Computed values

Task: estimate the DFT (PBEsol) result for randomly placed In atoms on Si sites in CoSi2 (Fm-3m) (12.1 per 100 lattice sites, or 18% of the Si sites).
Answer: minimum interatomic distance r$_{min}$ for In-In pairs 2.74 Å, minimum In–Co nearest-neighbor distance 2.41 Å, minimum In–Si nearest-neighbor distance 2.63 Å, minimum interatomic distance r$_{min}$ for Co-Co pairs 2.65 Å, minimum Co–Si nearest-neighbor distance 2.12 Å and minimum interatomic distance r$_{min}$ for Si-Si pairs 2.41 Å